Calculations on the reaction Ru(acac)2(CO)2 → Ru(acac)2(CO)* + CO (Ru(acac)2(CO)2 = bis(acetylacetonato)dicarbonylruthenium) at a full inhibitor layer of acetic acid (bound by AcOH + OH* → C2H3O2* + H2O; 3.4 per nm²), less one molecule per cell, on a-SiO2 with an OH site density of 4.1 sites/nm² (supercell area of 1.45 nm²) with r²SCAN+rVV10 (remark: one patch of a glass that a learned potential made; the slab has a lower form) yield a Bader charge of the reacting O atom at the transition state of -1.67 e, a Bader charge of the reacting Ru atom at the transition state of 1.39 e and a Bader charge of the reacting C atom at the transition state of 1.18 e.